Simulation summary

crystal, space group, theory, valence-band separation Ev1 − Ev2 [eV]
BaSiO3, R-3m, DFT-r2SCAN, 0.36
C16H16N2, P21/c, r²SCAN+rVV10, 0.00
Ga2MgGeN4, I-42m, DFT-r2SCAN, 0.00
AgSbSe, Pnma, r²SCAN+rVV10, 0.05
InCuTeS, I212121, r²SCAN+rVV10, 0.01
Ba5In2As6, Pbam, r²SCAN+rVV10, 0.00
lead bismuth cadmium oxide (PbBi2CdO6), R3, DFT-r2SCAN, 0.14
sodium titanium fluoride (Na5Ti2F13), C2/m, DFT-r2SCAN, 0.00
RbK2Ag3Bi2 intermetallic, R-3m, r²SCAN+rVV10, 0.00
BaPb3S4, Cmmm, r²SCAN+rVV10, 1.02
potassium sodium scandium fluoride (K2NaScF6), I4/m, DFT-r2SCAN, 0.00
C10H8N4I4, P-1, r²SCAN+rVV10, 0.07
calcium magnesium zinc oxide (CaMg30ZnO32), P4/mmm, DFT-r2SCAN, 0.03
CuSmPCl, R-3m, r²SCAN+rVV10, 0.00
Ca2Na3SbO6, Fddd, DFT-r2SCAN, 0.00
C12H12Cl3FN4O3S, P1, r²SCAN+rVV10, 0.02
strontium lanthanum bromide (SrLaBr5), P21/m, r²SCAN+rVV10, 0.14
Ag4PbP10, R3m, DFT-r2SCAN, 0.23
cesium cadmium hafnium fluoride (CsCdHfF7), Cmcm, DFT-r2SCAN, 0.00
ZnSeO3, Pbca, DFT-r2SCAN, 0.00
C14H18N2O3S, P-1, r²SCAN+rVV10, 0.01
Rb2AgBaCl5, Cmc21, r²SCAN+rVV10, 0.00
cesium lithium mercury fluoride (CsLiHgF4), P21/m, DFT-r2SCAN, 0.00
rubidium niobium molybdenum oxide (RbNbMoO6), P3, DFT-r2SCAN, 0.08